Calculated properties

When the (100) surface of TaV5C4 (C2/m) (12.3 Å film) is calculated with HSE06 (remark: doubtful: it includes the strain energy of another functional's geometry), the surface energy γ is 2.62 J/m^2. We ran PET-OMat-S (machine-learned potential) on a MnPd$_4$(110) slab (I4/m, no. 87) (slab thickness = 8.6 Å) (remark: not the ground state) and found that its surface energy γ is 1.80 J/m^2. We ran HSE12 on a Sc$_2$BiO$_2$(101) slab (I4/mmm, no. 139) (slab thickness = 10.5 Å) (remark: doubtful: it includes the strain energy of another functional's geometry) and found that its surface energy γ is 0.95 J/m^2. When a LaNiBi(110) slab (F$\bar{4}$3m, no. 216) (slab thickness = 4.7 Å) is calculated with BLYP, the surface energy γ is 0.53 J/m^2. When a LaAu$_2$GaSn(100) slab (P4/nmm, no. 129) (slab thickness = 4.5 Å) is calculated with LDA (remark: doubtful: it includes the strain energy of another functional's geometry), the surface energy γ is 1.06 J/m^2. We ran optB86b-vdW on the (11-20) surface of InBiSe2 (R3m) (6.3 Å film) (remark: doubtful: it includes the strain energy of another functional's geometry) and found that its surface energy γ is 0.52 J/m^2. When an InSnSb(11$\bar{2}$0) slab (P3m1, no. 156) (slab thickness = 4.3 Å) is calculated with HSE06 (remark: doubtful: it includes the strain energy of another functional's geometry), the surface energy γ is 0.34 J/m^2. When the (001) surface plane of BaTiO$_3$ (barium titanium oxide) (C2/m, no. 12) (slab thickness = 12.1 Å) is calculated with rigid-ion Morse (force field), the surface energy γ is 0.82 J/m^2. We ran LDA on a MgPd$_2$(100) slab (Pnma, no. 62) (slab thickness = 10.9 Å) (remark: doubtful: it includes the strain energy of another functional's geometry) and found that its surface energy γ is 1.84 J/m^2. When an In$_3$AlN$_3$P(11$\bar{2}$0) slab (P3m1, no. 156) (slab thickness = 5.3 Å) is calculated with vdW-DF2 (remark: doubtful: it includes the strain energy of another functional's geometry), the surface energy γ is 0.66 J/m^2. We ran r2SCAN+D3(BJ) on the (100) surface of Ti2ZnSn (I4/mmm) (4.0 Å film) and found that its surface energy γ is 1.80 J/m^2. When an alpha-tellurium dioxide(101) slab (P4$_1$2$_1$2, no. 92) (slab thickness = 12.2 Å) is calculated with HSE06 (remark: doubtful: it includes the strain energy of another functional's geometry), the surface energy γ is 0.26 J/m^2. When AuMn2N (11-20) (R-3m) (slab thickness = 5.7 Å) is calculated with r2SCAN (remark: doubtful: it includes the strain energy of another functional's geometry), the surface energy γ is 1.48 J/m^2. When the (110) surface plane of lautite (CuAsS) (slab thickness = 3.6 Å) is calculated with vdW-DF-cx (remark: doubtful: it includes the strain energy of another functional's geometry), the surface energy γ is 0.77 J/m^2. We ran r2SCAN on a TaNb$_2$Mo$_2$Si$_{10}$(001) slab (Fmmm, no. 69) (slab thickness = 11.4 Å) and found that its surface energy γ is 2.02 J/m^2. We ran PBEsol on the (11-20) surface of Au2SnBi (P-6m2) (8.9 Å film) and found that its surface energy γ is 0.65 J/m^2. When the (110) surface of Mo2RhNi (Pmmm) (6.6 Å film) is calculated with r2SCAN, the surface energy γ is 2.60 J/m^2. We ran r2SCAN on a WAg(100) slab (Cmme, no. 67) (slab thickness = 4.7 Å) and found that its surface energy γ is 1.81 J/m^2. When a TaWMo$_2$(010) slab (Imm2, no. 44) (slab thickness = 4.5 Å) is calculated with HISS (remark: doubtful: it includes the strain energy of another functional's geometry), the surface energy γ is 3.51 J/m^2. We ran PET-OMat-S (machine-learned potential) on a FePtPdNi(11$\bar{2}$0) slab (R3m, no. 160) (slab thickness = 4.0 Å) and found that its surface energy γ is 1.89 J/m^2. When the (010) surface of Pd5Sn (Cmmm) (11.4 Å film) is calculated with rev-vdW-DF2 (remark: doubtful: it includes the strain energy of another functional's geometry), the surface energy γ is 1.84 J/m^2. When the (110) surface of B2 TiRu (Pm-3m) (10.8 Å film) is calculated with PET-OMAD-S (machine-learned potential), the surface energy γ is 2.62 J/m^2. We ran PET-MAD-S 1.6 (machine-learned potential) on a VTa$_2$NbC$_4$(11$\bar{2}$0) slab (R$\bar{3}$m, no. 166) (slab thickness = 4.6 Å) and found that its surface energy γ is 3.74 J/m^2. We ran PET-OMat-S (machine-learned potential) on the (11-20) surface of LaPt4CuGa2 (R-3m) (6.4 Å film) and found that its surface energy γ is 1.13 J/m^2.